Simulation summary

When HgZnSe2 in Pnma is calculated with r2SCAN+rVV10, the Hg 5d electron count per atom (filled states) is 9.9, the centroid of the occupied Hg 5d PDOS (E_VBM = 0) is -6.73 eV, the Zn 3d electron count per atom (filled states) is 10, the centroid of the occupied Zn 3d PDOS (E_VBM = 0) is -6.78 eV, the Se 4p electron count per atom (filled states) is 5.0 and the centroid of the occupied Se 4p PDOS (E_VBM = 0) is -2.58 eV. We ran r²SCAN on orthorhombic Zr8MoSn2 in No. 71 and found that its Sn 5p electron count per atom (filled states) is 3.1 and its occupied Sn 5p band center relative to the Fermi level is -2.87 eV.